DFT results

1. InAlSe₂ in Cc: PBEsol mean electron mass 0.26 m_e